DFT results

| Compound | System | Theory | Remark | Closest approach of the projectile to any F atom [Å] | Closest approach of the projectile to any Si atom [Å] | Greatest recoil energy of any of the slab's Si atoms [eV] | Greatest recoil energy of any of the slab's F atoms [eV] |
|---|---|---|---|---|---|---|---|
| initially bare Si(100), with buckled dimers (p(2×2)), after adding 13.5 F per nm² | one impact of a neutral 75 eV Ar atom, incident along the normal, aimed at a point 0.1 Å from the middle of the widest gap between the top atoms, on a line that passes 1.44 Å from F 0.5 Å below the top and 0.89 Å from Si 3.5 Å below the top, slab at 0 K | r2SCAN molecular dynamics | one trajectory, not a mean | 1.65 | 1.29 | 46.25 | 3.62 |